Calculated properties

Task: estimate the DFT (PBEsol) result for Zr_Hf (15-fold site) in triclinic Hf2TiPd4As4 (#1) (1-in-6 replacement).
Answer: substitution energy E_sub -0.30 eV

Q: What does PET-OMat-S+D3(BJ) (machine-learned potential) give for monoclinic InGaSSe (#8)?
A: The E_f is -0.55 eV per atom.

Task: estimate the DFT (PBEsol) result for orthorhombic MgCd2S3 (#36).
Answer: volume 23.9 Å³ per atom

Q: What does HLE16 give for Pb_Al in sodalite-type Ca4Al6O13 (1-in-12 replacement)?
A: The total spin magnetic moment of the cell is 0.999 μ_B and the maximum local spin moment is 0.209 μ_B.

Task: estimate the MS-PBEl result for Co substituting for Al in MnAl12 (Im-3) (4.17% Co).
Answer: density of electronic states g(E) within roughly 0.4 eV on either side of the Fermi level 0.439 states/eV per atom

Q: What does HSE06 hybrid DFT give for a (11-20)-oriented surface of trigonal Na2ThF6 (#162) (slab thickness = 11.3 Å)?
A: The E_vac − E_CBM is 1.24 eV.

Task: estimate the SevenNet-0 (machine-learned potential) result for a neutral Ba vacancy (next to 2 Rh) in Ba5RhAu2 (Pbam) (32-atom cell, from the pure elements).
Answer: E_f 1.37 eV

Task: estimate the r2SCAN meta-GGA result for Ga_Al (site 4 of 7) in monoclinic WAl4 (#8) (1-in-24 replacement).
Answer: density of electronic states g(E) within roughly 0.4 eV on either side of the Fermi level 0.303 states/eV per atom

Task: estimate the DFT (PBEsol) result for a (10-10)-oriented surface of rhombohedral TaW6 (#148) (slab thickness = 6.8 Å).
Answer: γ_surf 3.79 J/m^2

Task: estimate the MS0 result for the (001) surface of PBr5 (Pbcm) (8.4 Å film).
Answer: E_vac − E_CBM 3.98 eV

Task: estimate the MACE-MPA-0 (machine-learned potential) result for Ni7Al3 (C2/m).
Answer: lowest optical-branch frequency at the BZ center (negative for an imaginary mode) 103.5 cm⁻¹

Task: estimate the HSE06 hybrid DFT result for monoclinic Rh2Pt4In5Sn3 (#6).
Answer: E_f -0.53 eV per atom

Task: estimate the HSE06 hybrid DFT result for a (110)-oriented surface of orthorhombic Ag7Al3 (#25) (slab thickness = 4.7 Å).
Answer: calculated bandgap energy 0.00 eV

Q: What does DFT (PBEsol) give for tetragonal WPt5Zn4 (#123)?
A: The volume is 14.2 Å³ per atom.

Q: What does optB86b-vdW give for In_Ru in WC-type RuB (1-in-18 replacement) (remark: doubtful: it includes the strain energy of another functional's geometry)?
A: The substitution energy E_sub is 4.02 eV.

Q: What does SCAN+rVV10 give for a (010)-oriented surface of orthorhombic ZrMnGe (#62) (slab thickness = 5.6 Å) (remark: doubtful: it includes the strain energy of another functional's geometry)?
A: The γ_surf is 2.18 J/m^2.

Q: What does r2SCAN meta-GGA give for monoclinic Ca3Mg3Pd5AuGa6 (#12) (close dopant pair) (remark: doubtful)?
A: The pair association energy (negative favors association) is 0.030 eV.

Task: estimate the optB88-vdW result for Nb2ZrVB3 (Cm).
Answer: density of electronic states g(E) within roughly 0.4 eV on either side of the Fermi level 0.533 states/eV per atom and mixing enthalpy with respect to C2/m Nb2V2B3 and C2/m Nb2Zr2B3 43.81 meV per atom

Q: What does r2SCAN meta-GGA give for tetragonal Mg12AuIn3 (#123)?
A: The cell parameter a is 4.415 Å and the lattice parameter c is 17.53 Å.

Q: What does r2SCAN meta-GGA give for Al_Zn (site 1 of 3) in orthorhombic MgLa2Zn4Si3 (#21) (1-in-12 replacement)?
A: The substitution energy E_sub is 0.35 eV.

Q: What does optB86b-vdW give for a (100)-oriented surface of monoclinic Cu2In2Sb (#12) (slab thickness = 4.3 Å)?
A: The calculated bandgap energy is 0.00 eV.

Q: What does r2SCAN+D3(BJ) give for Mo_Nb in monoclinic PdNb2S6 (#12) (1-in-6 replacement)?
A: The cell parameter a is 11.83 Å, the b-axis length is 3.254 Å, the lattice parameter c is 9.889 Å, the average distance from the dopant site to its 7 nearest neighbors is 2.457 Å and the change in average atomic volume is -0.993 %.

Task: estimate the HSE06 hybrid DFT result for Cd2Si2SbAs3 (C2).
Answer: E_f -0.14 eV per atom

Task: estimate the HSE06 hybrid DFT result for rhombohedral Ag4Co3IrTe8 (#166) (remark: doubtful).
Answer: calculated bandgap energy 0.20 eV